crystal, system, method, remark, "E_T,vert(0→-1) − E_V(In0.5Ga0.5As) [eV]", E_relax after vertical transition (0 → -1) [eV], "E_T,vert(-1→0) − E_V(In0.5Ga0.5As) [eV]", E_relax after vertical transition (-1 → 0) [eV], ΔQ (0/-1) [amu^½ Å]
an As vacancy near the interface of pseudomorphic In0.5Al0.5As on In0.5Ga0.5As(001), "0.7 Å into the In0.5Ga0.5As from interface 1, at a site bonded to 1 Al + 1 Ga + 2 In", HSE06 hybrid DFT, one site in one model; one charge is only metastable; this method missed its lab check; includes rebonding, 1.11, 0.40, 0.38, 0.32, 8.2